DFT results

1. the aqueous cleavage of the Si-Br bond of Si(SiH3)3-Br (a cluster model of silicon after a halogen's etch) by acid hydrolysis with H3O⁺, 1 further explicit water, etchant at 1 mol/L, associative path: r2SCAN-D4/SMD//B3LYP-D4 (remark: this method missed its lab check; no saddle was found, so a constrained structure stands in for it; with so few waters the separated reactants lie too high, so the etchant seems too reactive) first transition-state free energy referenced to the reactants at infinite separation (silicon–oxygen bond formation, 25 °C) 92.6 kJ/mol, Gibbs energy at 25 °C of the second transition state, where the silicon–bromine bond breaks, referenced to infinitely separated reactants 123.9 kJ/mol